At the LDA (VWN)+SOC level, Al5RhLa [P4/mmm] shows a mean density of states in a window of roughly ±0.2 eV centred on EF of 0.265 states/eV per atom.
At the rVV10 level, InBiSb2S6 [R3m] shows an E_form of -0.46 eV atom⁻¹.
According to PET-OMat-S (machine-learned potential), LaCu2Ga2 [I4/mmm] has a wavenumber of the lowest-lying optical phonon at the Brillouin zone centre (negative if imaginary) of 32.48 cm⁻¹.
At the r2SCAN level, ZnNiSb [F-43m] shows a volume of 17.0 A^3/atom.
At the TPSS level, W3Ta2Hf [Amm2] shows a mean density of states in a window of roughly ±0.2 eV centred on EF of 0.882 states/eV per atom.
According to r2SCAN, lithium azide [I4/mcm] has an ε∞ (isotropic average) of 3.160, an orientationally averaged refractive index in the long-wavelength limit of 1.778 and a birefringence (ne − no) of -0.379.
According to LDA, CuRuAl2 [Fm-3m] has a mean density of states in a window of roughly ±0.2 eV centred on EF of 0.385 states/eV per atom and a mean carrier speed at the Fermi energy of 7.080 10⁵ m/s.
At the PBEsol level, Zn2HgMgS4 [P3m1] (remark: doubtful: two programs disagree under PBEsol) shows a c-axis lattice thermal conductivity at 300 K of 1.370 W/(m K).
According to HSE06, Hf3ZrO8 [P2/m] has an E_form of -3.70 eV atom⁻¹.
At the r2SCAN level, IrCo3Sb4TeSe3 [R3] shows a reciprocal of the direction-averaged inverse hole effective mass of 0.359 m_0, a largest normal-mode wavenumber at the simulation cell's Brillouin-zone center of 272.2 cm⁻¹ and a ΔE_mix vs. R3 Ir4Sb4TeSe3 and R3 Co4Sb4TeSe3 of -1.149 meV atom⁻¹.
According to MACE-MPA-0 (machine-learned potential), Hf3WCN3 [Amm2] (remark: without LO-TO splitting) has a top zone-centre optical mode of 563 cm⁻¹.
According to r2SCAN, Sn2PtFeNb2 [I-42d] (+1.5% biaxial strain in the (100) plane) has a volume of 19.2 A^3/atom.
At the AM05 level, Mo3W [Immm] shows a mean density of states in a window of roughly ±0.4 eV centred on EF of 0.611 states/eV per atom.
According to r2SCAN, GaPt7 [Fm-3m] (on the lattice of Rh7Ga) (remark: doubtful) has a mean density of states in a window of roughly ±0.2 eV centred on EF of 0.935 states/eV per atom.
According to HSE06, V3P [Pm-3n] has a volume of 12.0 A^3/atom.
According to PBEsol, Al5N2P2As [R3m] (-1% uniaxial strain along [1-100]) has a wavenumber of the lowest-lying optical phonon at the Brillouin zone centre (negative if imaginary) of 49.29 cm⁻¹.